Simulation summary

compound & system & functional & remark & quadrupole coupling C_Q of ⁶⁷Zn [MHz] & field-gradient asymmetry η \\
\hline
amorphous InGaZnO4 & Zn atom (bonded to 4 O; 3.60 Å from the defect) at an O vacancy holding two H (charge 0; as two H on metals; the missing O was bonded to 1 Ga and 2 Zn; nearest metals Zn at 1.5 Å, Zn at 2.7 Å, Zn at 2.8 Å, Zn at 3.5 Å and Ga at 3.5 Å) & DFT-r2SCAN & such values missed their lab check; a learned potential made the glass; the structure isn't a minimum in HSE06; includes a lasting rearrangement of the glass & 40.4 & 0.31 \\